First-principles data

wurtzite GaN (P63mc), Ni on Ga's site, charge -1, spin 1, about C1 symmetry, nucleus: Ga with 4 N at 1.91 to 1.96 Å, 3.13 Å from the atom with the most spin; HSE06; ⁶⁹Ga quadrupolar coupling constant CQ -10.0 MHz; EFG asymmetry parameter η 0.06; N↑ − N↓ in the atom's Voronoi cell 0.003 electrons; local s-channel spin population (PAW-sphere projection) 0.001 electrons; integrated p spin density inside the atomic PAW sphere 0.001 electrons; integrated d spin density inside the atomic PAW sphere 0.001 electrons